Computed values

We ran linear response in PBEsol on LiCoSi in P4/nmm and found that its EPC constant λ is 0.18.
Experiment gives SrCl2 (Fm-3m) a band gap of 7.5 eV. Experiment gives SrCl2 (fluorite, Fm-3m) a density of 3.052 g/cm³ (300 K, X-ray). When SrCl2 in P4/nmm is calculated with HSE06, the calculated minimum vertical gap between the valence and conduction bands is 6.05 eV, the crystal density is 3.22 g cm⁻³ and the E_compound − E_competing phases is 83 meV per atom.